Simulation summary

Cl at an interstitial site (Cl(i)) in cubic La2O3 (space group Ia-3) was studied in DD-RSH-CAM, where its minimum Cl–O interatomic distance in charge state +1 equals 1.86 angstrom. Within HSE, Cl at an interstitial site (Cl(i)) in beta-Ga2O3 (space group C2/m) is found to have a minimum Cl–O interatomic distance in charge state +3 of 1.52 angstrom.